Simulation summary

Calculations on the (100) surface of BaSiTe3 [P-1] (16.9 Å film) with PBEsol+D3(BJ) (remark: doubtful: it includes the strain energy of another functional's geometry) yield an E_surf of 0.33 J/m².